hexagonal CeSeH (space group P6$_{3}$/mmc, hexagonal), Te atom occupying a Se lattice site (Te$_{\mathrm{Se}}$), substitution level 1/8 by DFT-HSE06 → net spin magnetisation per cell 8 μB, largest on-site spin moment 0.916 μB
monoclinic lanthanum oxyorthosilicate (La$_{2}$SiO$_{5}$) (space group P2$_{1}$/c, monoclinic), Hf atom occupying a La lattice site (Hf$_{\mathrm{La}}$) (7-fold site), substitution level 1/8 by DFT-PBEsol → net spin magnetisation per cell 1 μB